Calculated properties

* orthorhombic AlZn2Y2 in Cmmm, no. 65: DFT (r2SCAN) electronic DOS at the Fermi energy 0.73 per eV per atom